Calculated properties

When HF/trifluoroacetic acid at 120 °C and 10000 Pa is calculated with B3LYP-D3(BJ) saddle energies with OrbMol vibrations in Eyring rates (remark: the pressure is the additive's, beside 1,000 Pa of HF), the helper's share of the nitride's rate is 1, the log10 of the nitride's etch rate in nm/min is 0.18 and the log10 of the selectivity for nitride is 8.67.